Task: estimate the r2SCAN+rVV10 shifted to the HSE06 gap result for Rb3NdBi2Se6 (space group C2/m, #12).
Answer: refractive index at 589 nm (perpendicular to the ab plane) 2.75, refractive index at 589 nm (along b) 3.14 and refractive index at 589 nm (along a) 3.14

Q: What does r²SCAN give for LiAgP2 (space group Cc, #9)?
A: The formation energy is -0.27 eV/atom.

Q: What does r²SCAN give for LuRuH4 (space group Ama2)?
A: The quadrupole coupling size (Ru) is 28.0 MHz and the highest NQR line (Ru) is 8.38 MHz.

Task: estimate the r²SCAN result for Li3BiO4 (space group P4_2/mnm, #136).
Answer: bulk over shear modulus 1.51, longitudinal sound speed 5.33 km/s, transverse sound speed 3.16 km/s, mean sound speed 3.50 km/s, Debye temperature 483 K and minimum lattice thermal conductivity 1.4 W/(m K)

Q: What does r²SCAN give for SrRh3P3 (space group C2/m)?
A: The unscreened plasma energy of free electrons is 2.92 eV, the least unscreened plasma energy over polarisations is 2.16 eV, the lowest plasmon is 17.84 eV, the sunlight absorbed by an opaque piece is 47 %, the daylight through a 10 nm film is 29 % and the width of hyperbolic range is 0.00 eV.

Q: What does r²SCAN give for La8MgGa2 (space group Immm, #71)?
A: The interband ε2 (3 eV) is 9.4 and the interband ε2 (5 eV) is 4.4.

Q: What does r²SCAN give for Nb2Al3 (space group Fdd2, #43)?
A: The reflectance (450 nm) is 49 %, the reflectance (550 nm) is 48 %, the reflectance (633 nm) is 48 % and the reflectance (650 nm) is 48 %.

Q: What does r²SCAN give for La2PdCuSi2 (space group P-6m2)?
A: The permittivity at 633 nm (ε1) is -3.9 and the permittivity at 633 nm (ε2) is 8.6.

Q: What does r2SCAN+rVV10 give for SrPuBr6 (space group R-3)?
A: The calculated least direct gap is 1.02 eV and the calculated band gap with spin-orbit coupling is 0.95 eV.

Q: What does r2SCAN+rVV10 give for Ag3CdCl8 (space group C2/m, #12)?
A: The formation energy is -0.77 eV/atom.

Q: What does r2SCAN+rVV10 give for C13H12N4O (space group P-1, #2)?
A: The electron mass (at 8° from the normal to the ac plane) is 1.8 m_e, the electron mass (at 2° from [101]) is 3.6 m_e and the electron mass (at 25° from [10−1]) is 42 m_e.

Q: What does r²SCAN give for La4NiAl12 (space group Im-3m, #229)?
A: The absorption of a small sphere in water (400 to 700 nm) is 11 μm²/μm³ and the absorption of a small sphere in water (700 to 1350 nm) is 4.2 μm²/μm³.

Task: estimate the r2SCAN+rVV10 result for MnAuTe4 (space group P2/m, #10).
Answer: mean Bader basin volume (Mn) 13.3 Å³, mean Bader basin volume (Au) 23.8 Å³ and mean Bader basin volume (Te) 32.2 Å³

Task: estimate the r²SCAN result for Y2PdPt4Ga3 (space group P-4m2, #115).
Answer: volume 18.3 Å³/atom

Task: estimate the r²SCAN result for PrCdTl (space group P6_3/mmc, #194).
Answer: net spin moment without 4f moments (with spin-orbit coupling) 0.13 μB per formula unit

Task: estimate the r2SCAN+rVV10 result for Fr2LiPuBr6 (space group Fm-3m).
Answer: electron density of states mass 8.5 m_e, effective density of conduction states at 300 K 6.2e+20 per cm³, distance to the next conduction band of its spin 0.01 eV, distance to the conduction bottom of the other spin 1.67 eV, hole density of states mass 24 m_e and effective density of valence states at 300 K 3e+21 per cm³

Task: estimate the r²SCAN result for NiAl8 (space group I4/mmm).
Answer: plasma frequency 8.16 eV, rms Fermi velocity 9.60 ×10⁵ m/s, resistivity times mean free path 7.58 ×10⁻¹⁶ Ω m², lowest plasma frequency 7.72 eV, highest plasma frequency 8.97 eV and resistivity times mean free path along best axis 6.29 ×10⁻¹⁶ Ω m²

Task: estimate the r²SCAN result for La2NiZn7 (space group P-4m2, #115).
Answer: states at the Fermi level 0.67 per eV per atom

Q: What does HSE give for Sr2PO3N (space group Pnma, #62)?
A: The calculated band gap is 5.25 eV.

Task: estimate the r²SCAN result for CoAl2 (space group I4/mmm, #139).
Answer: interband ε2 (3 eV) 23 and interband ε2 (5 eV) 16

Task: estimate the r2SCAN+rVV10 result for Na2InAlS4 (space group I-4, #82).
Answer: electrons per atom (filled shells, In 5s) 0.9, band centre from the valence band top (filled shells, In 5s) -5.75 eV, electrons per atom (filled shells, In 5p) 1.5, electrons per atom (filled shells, Al 3p) 1.6, electrons per atom (filled shells, S 3p) 4.9 and band centre from the valence band top (filled shells, S 3p) -1.48 eV

Q: What does r²SCAN give for Ca2Y (space group P-3m1)?
A: The formation energy is 0.09 eV/atom.

Q: What does r2SCAN+rVV10 give for CaLa2Sb2 (space group P4/mbm, #127)?
A: The elastic constant (C11) is 93.4 GPa, the elastic constant (C12) is 26.7 GPa, the elastic constant (C13) is 36.4 GPa, the elastic constant (C33) is 105 GPa, the elastic constant (C44) is 39.4 GPa and the elastic constant (C66) is 35.4 GPa.

Q: What does r²SCAN give for TiNiRhGa (space group I-4m2, #119)?
A: The mean Bader charge (Ti) is 1.44 e, the mean Bader charge (Ni) is -0.46 e, the mean Bader charge (Rh) is -1.10 e and the mean Bader charge (Ga) is 0.11 e.